DFT results

cyclo-C(CH2CH3)CH2CH2CH2CH2 adsorbed on Ru(10-15)
functional: rev-vdW-DF2
remark: this method missed its lab check
E_form using CH4 gas and H2 gas as references: 3.85 eV

substitutional nitrogen impurity (N_O) in amorphous InGaZnO4, O site with d(O–Ga) = 1.85 Å, d(O–Zn) = 2.05 Å and d(O–In) = 2.16, 2.55 Å in the defect-free cell, εF at CBM, μ = ½E(N2) and ½E(O2)
functional: HISS
remark: a learned potential made the glass; not checked against measurements, and a related check on crystals missed; one site in one model
E^f (q = +1): 6.17 eV
E^f (q = -1): 3.66 eV